* tetragonal PtAu$_2$Zn (P4mm), Ni replacing Zn (Ni$_\text{Zn}$), 1 of 8 replaced: r2SCAN (remark: doubtful) substitutional energy 0.9 eV
* Cu3PSe4 (Pmn21), Co substituting for Cu (site 2 of 2), 1 in 12: PBEsol substitutional energy 0.7 eV
* YPt2Ge (Pnma), In substituting for Ge, 1 in 8: vdW-DF-cx (remark: doubtful: it includes the strain energy of another functional's geometry) substitutional energy 0.9 eV
* triclinic AgCu$_{19}$ (P$\bar{1}$), Li replacing Cu (Li$_\text{Cu}$) (site 9 of 10), 1 of 38 replaced: HSE06 substitutional energy -0.1 eV